| compound | space group | system | theory | remark | e²qQ/h of ⁴⁷Ti [MHz] |
|---|---|---|---|---|---|
| HZO | Pc, monoclinic | Ti_Hf defect, polar orthorhombic phase, Hf and Zr in alternate (001) planes, charge +2, spin 1, about C1 symmetry, nucleus: Ti with 7 O at 1.90 to 2.21 Å, part of the defect, 2.21 Å from the atom with the most spin | PBEsol on HSE06 geometries | not checked against measurements; a lower, rearranged state exists | 29.2 |